| formula | space group | system | functional | remark | density of electronic states g(E) within roughly 0.2 eV on either side of the Fermi level [states/eV per atom] |
|---|---|---|---|---|---|
| AlSb(010) surface | Cm | 4.8 Å thick film | HSE | doubtful | 0.286 |